Calculated properties

Within DFT (r2SCAN), monoclinic La<sub>2</sub>(CN<sub>2</sub>)<sub>3</sub> (#12) is found to have a shear modulus of 30 GPa and a Young's modulus of 80 GPa.

Within DFT (r2SCAN), B19 WIr is found to have a shear modulus of 195 GPa and a Young's modulus of 496 GPa.

orthorhombic Li<sub>2</sub>Mg<sub>2</sub>Ga (#63) was studied in DFT (r2SCAN), where its shear modulus equals 27 GPa and its Young's modulus equals 64 GPa.

Within r²SCAN+rVV10, tetragonal Sc<sub>5</sub>GeTe<sub>4</sub> (#87) is found to have a shear modulus of 39 GPa and a Young's modulus of 99 GPa.

hexagonal SrMgAg<sub>2</sub> (#194) was studied in DFT (r2SCAN), where its shear modulus equals 17 GPa and its Young's modulus equals 45 GPa.

hexagonal YMgGa (#189) was studied in DFT (r2SCAN), where its shear modulus equals 54 GPa and its Young's modulus equals 126 GPa.

Ba2InTaO6 (Fm-3m) was studied in DFT (r2SCAN), where its shear modulus equals 89 GPa and its Young's modulus equals 226 GPa.

orthorhombic Hf<sub>2</sub>TiN<sub>2</sub> (#71) was studied in DFT (r2SCAN), where its shear modulus equals 81 GPa and its Young's modulus equals 216 GPa.

Within DFT (r2SCAN), rhombohedral Ta<sub>8</sub>Sn (#148) is found to have a shear modulus of 57 GPa and a Young's modulus of 157 GPa.

Within DFT (r2SCAN), calcite-type gallium borate is found to have a shear modulus of 117 GPa and a Young's modulus of 297 GPa.

tetragonal Hf<sub>5</sub>N<sub>4</sub> (#87) was studied in DFT (r2SCAN), where its shear modulus equals 129 GPa and its Young's modulus equals 329 GPa.

orthorhombic Hf<sub>4</sub>GaC<sub>2</sub> (#63) was studied in DFT (r2SCAN), where its shear modulus equals 117 GPa and its Young's modulus equals 287 GPa.

TiTc (Pm-3m) was studied in DFT (r2SCAN), where its shear modulus equals 74 GPa and its Young's modulus equals 199 GPa.

monoclinic HfZr<sub>5</sub>C<sub>5</sub> (#12) was studied in DFT (r2SCAN), where its shear modulus equals 145 GPa and its Young's modulus equals 352 GPa.

Within DFT (r2SCAN), orthorhombic magnesium metaborate (MgB<sub>2</sub>O<sub>4</sub>) (#60) is found to have a shear modulus of 25 GPa and a Young's modulus of 67 GPa.

tetragonal CuBe<sub>2</sub>GaS<sub>4</sub> (#82) was studied in DFT (r2SCAN), where its shear modulus equals 53 GPa and its Young's modulus equals 134 GPa.